First-principles data

According to HSE06 ΔSCF on r2SCAN geometries, In on the Ga site in IGZO (No. 10) (Ga and Zn ordered in rows, charge 0, atom: O with 4 In at 2.08 to 2.22 Å, 2.1 Å from the defect) (remark: such values missed their lab check) has a core-level O 1s binding-energy shift (relative to the same site in the perfect crystal) of 0.08 eV and a core-level O 1s binding-energy shift (relative to the mean over O's sites in the perfect crystal) of -0.02 eV.

According to B3LYP-D4/C-PCM with no outer waters, [GaF(H₂O)₅]2+ (solvent: water) (octahedral, singlet) has a O-H bond length of the most positive H of 0.974 Å, a zero-point energy of 336.6 kJ/mol and a coordination number of Ga of 6.

According to r2SCAN ΔSCF on r2SCAN+rVV10 geometries, a C atom (in C9H9O3Ru; bonded to O and Ru; one of 3 alike) of the adsorbed product of the step Ru(dmbd)(CO)3 → C9H9O3Ru* + H* (Ru(dmbd)(CO)3 dissociates at a C-H bond of one of the diene's methyls; dmbd = 2,3-dimethylbutadiene) on bare Ru(0001) (coverage 0.99 per nm²) (remark: its lab check passed, but had no case like this; the product may have lower forms; a charge-transfer final state, so the main line may lie higher) has a core-level C 1s binding energy (from the Fermi level, calibrated to one measured line) of 286.75 eV.

According to optB88-vdW//rev-vdW-DF2, the reaction PhMe* + O* → cyclo[C(CH2)CHCHCHCHCH]* + OH* on Mo(110) (remark: not checked against measurements) has a reaction energy (each species adsorbed separately) of 0.45 eV.

At the HSE06 ΔSCF on r2SCAN+rVV10 geometries level, a C atom (in C4H12NO3Si; bonded to 2 H, O and N) of the adsorbed product of the step O-SiMe2(NMe2)* + O3 → O-SiMe2(NMeCH2-OOOH)* (earlier: SiMe2(NMe2)2 binds at O-H and loses NMe2 as HNMe2) on (101) surface of α-cristobalite SiO₂ with a single-silanol density of 4.9 nm⁻² (coverage 0.61 per nm²) (remark: its lab check passed, but had no case like this; the product may have lower forms) shows a core-level C 1s binding energy (from the vacuum level of the adsorbate-free surface, calibrated to one measured line) of 293.44 eV.

At the RPBE on r2SCAN+rVV10 geometries level, Ca/1H-MoS₂ monolayer with one upper-face S monovacancy (one Ca atom, no substrate) (remark: not checked against measurements; an electronic state is unsure) shows a barrier to pass through the sheet from where it lands (from above) of 7.22 eV and a barrier to pass through the sheet from where it lands (from below) of 6.01 eV.

At the rev-vdW-DF2 level, Pt_4 supported on CH₃-passivated Si(111), every top-layer Si atom capped by a single CH₃ (lowest form found, unreacted with the surface) (remark: the same calculation in r2SCAN+rVV10 missed its lab check; rests on an intact structure that is metastable against reacting with the surface; the program warned about an electronic state) shows a binding energy per atom against free atoms (positive if bound) of 3.19 eV.

According to r²SCAN, interstitial P in rutile SnO2 (P42/mnm) (remark: this charge state isn't settled) has a distance from the P atom to its nearest neighbour, O (charge +5) of 1.53 Å and a distance from the P atom to its nearest neighbour, O (charge +3) of 1.59 Å.